Simulation summary

ReWS4 (Pm), sheet, 1 layer by MS2 -> average DOS within approximately ±0.2 eV of the Fermi level 0.477 states/eV per atom
SnSb2Te4 (R-3m), sheet, 2 layers by rev-vdW-DF2 -> conduction band minimum below the vacuum level 4.51 eV
Mo1 N2 Zr1 (P-6m2, #187) by GGA-PBEsol -> theoretical E_gap 0.00 eV
Nb1 Pd1 S6 Ta1, neutral point defect Pd_S (site 1 of 6) in a sheet, 27-atom cell, from the pure elements by GGA-PBE -> ΔEf 1.93 eV
Al6 As3 Ga4 In2 P9 (P1, #1) by GGA-PBEsol -> conduction-band effective mass 0.33 m_e
Ni2 Ru1 Si6 (Immm, #71), neutral point defect Ru_i, 36-atom cell, from the pure elements by GGA-PBEsol -> ΔEf -0.56 eV
Cd1 Pb1 S1 Se1 (R3m, #160), (11-20) facet, 4.0 Å film by r²SCAN -> conduction band minimum below the vacuum level 3.22 eV
ordered LiCl0.5Br0.5 (P4/mmm, #123), neutral point defect H_i, 32-atom cell by HSE06@PBE (remark: doubtful) -> theoretical largest eigenvalue gap in the neighborhood of the Fermi level 3.329 eV
AlIn3O6 (Cm) by GGA-PBE (remark: doubtful) -> hole effective mass mh* harmonically averaged over directions 2.027 m_e
Al4 Mn1 Ni3 (P4/mmm, #123) by GGA-PBEsol -> formation energy from the elements -0.57 eV per atom
ordered CuS0.5Te0.5 (P4mm, #99), point defect Sb_S, 25% Sb by PBE+D3(BJ) -> lattice constant a 3.672 angstrom, unit-cell parameter c 5.622 angstrom, average nearest-neighbor distance at the 4-coordinate dopant site 2.636 angstrom
Cl8 Co1 Li6 (I4/mmm, #139), point defect Mg_Li, 1 in 12 by GGA-PBEsol (remark: doubtful) -> average DOS within approximately ±0.4 eV of the Fermi level 0.174 states/eV per atom, DOS spin polarization near EF -99.92 %
w-boron nitride (P6_3mc, #186), (11-20) facet, 7.6 Å film by GGA-PBE -> conduction band minimum below the vacuum level 2.65 eV; vs experimental value: BN (cubic, F-43m): electron affinity = -0.3 eV
Janus SnSSe (P3m1, #156), two-dimensional crystal, 1 layer by r²SCAN+D3(BJ) (remark: doubtful) -> conduction band minimum below the vacuum level 5.07 eV
iron(II) chloride (R-3m, #166), two-dimensional crystal, 3 layers by DFT-LDA -> average DOS within approximately ±0.2 eV of the Fermi level 0.834 states/eV per atom, DOS spin polarization near EF -100 %, largest atomic spin magnetic moment 3.482 μB
cubic Laves phase yttrium dialuminide, neutral point defect B_i, 24-atom cell by MS2 -> average DOS within approximately ±0.4 eV of the Fermi level 0.379 states/eV per atom